Calculations on Ta₄Cr₃ [I4/mmm] with GGA-PBEsol yield a lowest zone-center optical phonon frequency (negative if imaginary) of 43.98 cm⁻¹.
Calculations on B7NP6 [I-4m2] (-1.2% uniaxial strain along [001]) with GGA-PBEsol yield a lowest zone-center optical phonon frequency (negative if imaginary) of 99.62 cm⁻¹.
Calculations on TaIr₂Cu [I4/mmm] with BLYP yield a near-Fermi-level density of states (DOS, window half-width ≈ 0.2 eV) of 0.529 states/eV per atom and an average Fermi velocity of 5.291 10⁵ m/s.
With PET-OMat-S (machine-learned potential), we obtain for γ'-MoC [P63/mmc] (at 4 GPa) a lowest zone-center optical phonon frequency (negative if imaginary) of 123.9 cm⁻¹.
With GGA-PBEsol, we obtain for BaMgBiF [P4/nmm] (+2% biaxial strain in the (001) plane) (remark: doubtful) a total (electronic + ionic) dielectric constant of 18.7.
Calculations on ordered ZnGe₀.₅Si₀.₅N₂ [I4̄] with GGA-PBEsol yield a VRH shear modulus G of 108.1 GPa, an E_VRH of 274.2 GPa, a c11 of 287.7 GPa, a c12 of 145.0 GPa and a c13 of 158.3 GPa.
With HSE, we obtain for HfSi2C3 [Pmm2] a theoretical direct gap E_g,dir of 1.946 eV.
With r²SCAN, we obtain for Ta2Zr2CN [P3m1] a near-Fermi-level density of states (DOS, window half-width ≈ 0.2 eV) of 0.552 states/eV per atom, a direction-averaged ω_p of 2.902 eV, an intraband plasma energy for polarisation parallel to the basal plane of 3.059 eV, a Drude plasma energy ħω_p along the c axis of 2.560 eV, an orientation-averaged ρλ product of 18.07 10⁻¹⁶ Ω m² and a ρλ perpendicular to the c-axis of 15.90 10⁻¹⁶ Ω m².
With HSE06+D3, we obtain for ordered Hf₀.₅Zr₀.₅S₁.₅Se₀.₅ [Pm] (-1% [001] uniaxial strain) a lowest zone-center optical phonon frequency (negative if imaginary) of 64.44 cm⁻¹.
Calculations on Sr4BrCl3I4 [P1] with rVV10 yield a mean atomic volume of 39.1 A^3/atom.
With HISS+SOC, we obtain for K2Cu2SSe [Amm2] a theoretical E_gap of 2.96 eV.
With HSE, we obtain for Pd₂PtSn [P4/mmm] (remark: without LO-TO splitting) a highest-frequency Γ mode without LO–TO splitting of 199 cm⁻¹.